First-principles data

NiAs-type CrTe(10-10) surface, 3.5 Å film | DFT (PBEsol) | surface energy γ 0.55 J/m²